First-principles data

Task: estimate the r²SCAN+rVV10 result for HBr-modified α-MoO$_3$(010) (7.0 molecules/nm² adsorbed on the bare surface) (1.29 nm² cell) (remark: a rebuilt layer, which a real surface needn't reach; from a provisional projection; the slab may be too thin).
Answer: mean ICOHP of the intact back bonds to Mo before the modification (surface O bonded to 1 H of the added atoms) -5.21 eV and mean ICOHP of the intact back bonds to Mo after the modification (surface O bonded to 1 H of the added atoms) -5.30 eV